{"formula": "amorphous InGaZnO4", "case": "O atom (bonded to 1 In and 2 Ga at 1.83 to 2.10 Å), defect-free, quenched sample 4", "xc": "r2SCAN with semicore states", "remark": "such values missed their lab check; a learned potential made the glass", "quadrupole coupling C_Q of ¹⁷O [MHz]": 4.79}